The point defect Se_O in bixbyite diindium trioxide (Ia-3, no. 206) (total magnetic moment 1 μB for q = +1 and 0 μB for q = 0) was studied in DD-r²SCAN (remark: one charge is never the lowest (negative U); such values missed their lab check), where its Franck–Condon relaxation energy in charge state +1 after a vertical transition from charge state 0 equals 0.96 eV, its Huang–Rhys factor S for relaxation in charge state +1 from the geometry of charge state 0 equals 42, its 1D effective phonon energy ħΩ, charge +1, +1/0 CCD equals 19 meV, its Franck–Condon relaxation energy in charge state 0 after a vertical transition from charge state +1 equals 1.36 eV, its Huang–Rhys factor S for relaxation in charge state 0 from the geometry of charge state +1 equals 54 and its 1D effective phonon energy ħΩ, charge 0, +1/0 CCD equals 22 meV.